Computed values

## TaHfC2(110) surface [P4/nmm, tetragonal], 11.3 Å thick layer
LDA results
remark: doubtful
density of states within about 0.2 eV of the Fermi level: 0.282 states/eV per atom

## ordered Mg0.25Cd0.75S0.375Se0.625 [Cm, monoclinic], neutral point defect v_Cd (site 3 of 6), 32-atom cell, μi = μi(pure element)
PBEsol results
formation energy: 3.63 eV

## HfZrTaS6 [P312]
OFR2 results
density of states within about 0.4 eV of the Fermi level: 0.408 states/eV per atom

## Ni5Ba6O15 [R32, rhombohedral], neutral point defect v_Ba (8-fold site), 26-atom supercell
r²SCAN results
net spin moment of the cell: 2 μB
largest spin moment on one atom: 1.132 μB